{"formula": "Zr4ON3", "sg": "Pm-3m", "xc": "r2SCAN", "compression modulus [GPa]": 255}
{"formula": "NiBe7Zn4", "sg": "R-3m", "xc": "r2SCAN", "compression modulus [GPa]": 129}
{"formula": "Si3CO4", "sg": "Cmcm", "xc": "r2SCAN", "compression modulus [GPa]": 84}
{"formula": "Ti5C4Bi", "sg": "P63/mmc", "xc": "r2SCAN", "compression modulus [GPa]": 171}
{"formula": "Ca4Mg5Rh2O4", "sg": "I4/mmm", "xc": "r2SCAN+rVV10", "compression modulus [GPa]": 88}
{"formula": "PdPtSi2", "sg": "Pmc21", "xc": "r2SCAN", "compression modulus [GPa]": 175}
{"formula": "Na2YBiTe4", "sg": "P2/m", "xc": "r2SCAN+rVV10", "compression modulus [GPa]": 33}
{"formula": "Re2GaAlSi2", "sg": "P4mm", "xc": "r2SCAN", "compression modulus [GPa]": 223}
{"formula": "Bi2CoIrSe2", "sg": "P21", "xc": "r2SCAN+rVV10", "compression modulus [GPa]": 118}
{"formula": "Cs2Na10Pt14Cu8Zn", "sg": "C2/m", "xc": "r2SCAN", "compression modulus [GPa]": 39}
{"formula": "KBaMnUO6", "sg": "P4/nmm", "xc": "r2SCAN", "compression modulus [GPa]": 110}
{"formula": "Tl3Ga5O12", "sg": "Ia-3d", "xc": "r2SCAN", "compression modulus [GPa]": 146}
{"formula": "Zr3Al2Si", "sg": "C2/c", "xc": "r2SCAN", "compression modulus [GPa]": 122}
{"formula": "Ti3W2PtB8", "sg": "Pmmm", "xc": "r2SCAN", "compression modulus [GPa]": 289}
{"formula": "MgCo2Ge2", "sg": "I4/mmm", "xc": "r2SCAN", "compression modulus [GPa]": 127}
{"formula": "OsBeSi", "sg": "I4mm", "xc": "r2SCAN", "compression modulus [GPa]": 256}
{"formula": "LaAu5", "sg": "P6/mmm", "xc": "r2SCAN", "compression modulus [GPa]": 121}
{"formula": "Ge3Mo2O9", "sg": "P-1", "xc": "r2SCAN+U", "compression modulus [GPa]": 204}
{"formula": "CeThTi6O16", "sg": "Cm", "xc": "r2SCAN", "compression modulus [GPa]": 134}
{"formula": "TaMo7PdAu3", "sg": "C2/m", "xc": "r2SCAN", "compression modulus [GPa]": 220}
{"formula": "Ba5Bi2Te2", "sg": "R3", "xc": "r2SCAN+rVV10", "compression modulus [GPa]": 28}
{"formula": "Ta6Ru6SiTe23", "sg": "Cm", "xc": "r2SCAN", "compression modulus [GPa]": 26}
{"formula": "BaMo3(OH)S3", "sg": "P21/m", "xc": "r2SCAN", "compression modulus [GPa]": 38}
{"formula": "CaTbFe2Si4", "sg": "Pm", "xc": "PBEsol", "compression modulus [GPa]": 125}